Simulation summary

CH3C(CH2)CH3 adsorbed on Mo(321) by rev-vdW-DF2 (remark: this method missed its lab check) → adsorption energy (negative values indicate binding) -1.68 eV, ΔE_form (ref. CH4(g) and H2(g)) 1.61 eV